Computed values

According to HSE06 hybrid DFT, Ga1 Ge1 In2 Zn2 [P1] (remark: doubtful: the reference from which the result counts may be unsound) has an energy of mixing ΔE_mix (reference states: ZnInGa and ZnInGe, both in space group C2/m) of -2.907 meV atom⁻¹.